* SrB$_2$C$_2$ (#140): HSE06 + spin-orbit coupling intrinsic electron or hole concentration at 600 K 2.9e+16 cm^-3, intrinsic electron or hole concentration at 900 K 8.7e+17 cm^-3
* Ge$_3$As$_2$Te$_6$ (#166): r2SCAN + spin-orbit coupling (remark: The undoped crystal's own electrons and holes change the coefficient by 10 μV/K or more up to 10¹⁸ per cm³ at 300 K, up to 10¹⁹ at 600 K and up to 10²⁰ at 900 K, and the second set's often at heavier doping and lower temperature too. Those values hang on the gap, and on giving electrons and holes the same relaxation time. r2SCAN usually makes a gap too narrow) intrinsic electron or hole concentration at 300 K 7.2e+17 cm^-3, intrinsic electron or hole concentration at 600 K 1.2e+19 cm^-3, intrinsic electron or hole concentration at 900 K 5.1e+19 cm^-3
* Zn2Sn2SbP3 (C2): HSE06 + spin-orbit coupling intrinsic electron or hole concentration at 600 K 5.7e+14 cm^-3, intrinsic electron or hole concentration at 900 K 4e+16 cm^-3
* Be$_2$SnGeAs$_4$ (#82): r2SCAN + spin-orbit coupling (remark: The undoped crystal's own electrons and holes change the coefficient by 10 μV/K or more up to 10¹⁸ per cm³ at 900 K, and the second set's often at heavier doping and lower temperature too. Those values hang on the gap, and on giving electrons and holes the same relaxation time. r2SCAN usually makes a gap too narrow. HSE06 gives these bands a gap of 1.19 eV) intrinsic electron or hole concentration at 600 K 9.6e+15 cm^-3, intrinsic electron or hole concentration at 900 K 3.4e+17 cm^-3